Computed values

| Compound | Space group | System | Functional | Remark | Result |
|---|---|---|---|---|---|
| In1 Li1 O1 | #123 | - | MS2 | - | mean density of states in a window of roughly ±0.2 eV centred on E$_{F}$ 0.152 states/eV per atom |
| Re1 S1 Te1 | #187 | at 8 GPa | DFT-LDA | - | mean density of states in a window of roughly ±0.2 eV centred on E$_{F}$ 0.785 states/eV per atom; maximum local spin moment 0.000 μB |
| Cd1 Ni1 Sb3 | #107 | - | rVV10 | doubtful | mean density of states in a window of roughly ±0.2 eV centred on E$_{F}$ 0.601 states/eV per atom |
| Au1 Zn1 | #166 | - | vdW-DF-cx | - | mean density of states in a window of roughly ±0.2 eV centred on E$_{F}$ 0.302 states/eV per atom; average v$_{F}$ 11.05 10⁵ m/s |
| Cu1 In1 O2 | #99 | - | PBE+D3(BJ) | - | mean density of states in a window of roughly ±0.2 eV centred on E$_{F}$ 0.295 states/eV per atom; average v$_{F}$ 5.754 10⁵ m/s |
| Au1 Co3 | #221 | - | DFT (PBE) | - | mean density of states in a window of roughly ±0.2 eV centred on E$_{F}$ 0.998 states/eV per atom; average v$_{F}$ 3.548 10⁵ m/s; degree of spin polarisation around E$_{F}$ -73.35 %; maximum local spin moment 1.750 μB |
| B2 CoAl | Pm-3m | - | WC | - | mean density of states in a window of roughly ±0.2 eV centred on E$_{F}$ 0.420 states/eV per atom; average v$_{F}$ 3.224 10⁵ m/s |
| Ag1 Al3 Cu1 | #8 | +2.4% uniaxial strain along [100], other dimensions held | r2SCAN meta-GGA | - | mean density of states in a window of roughly ±0.2 eV centred on E$_{F}$ 0.313 states/eV per atom; strain energy 4.372 meV atom⁻¹; uniaxial tensile stress (negative in compression) 3.426 GPa |
| Te | #221 | - | DFT-LDA | - | mean density of states in a window of roughly ±0.2 eV centred on E$_{F}$ 0.577 states/eV per atom; average v$_{F}$ 15.49 10⁵ m/s |
| Cd1 O2 S1 Ti1 | #123 | - | DFT-LDA | - | mean density of states in a window of roughly ±0.2 eV centred on E$_{F}$ 0.136 states/eV per atom |
| Ga1 In3 P4 | #47 | - | RPBE | - | mean density of states in a window of roughly ±0.2 eV centred on E$_{F}$ 0.361 states/eV per atom |
| Nb1 S2 | #136 | - | DFT (PBE) | - | mean density of states in a window of roughly ±0.2 eV centred on E$_{F}$ 0.525 states/eV per atom |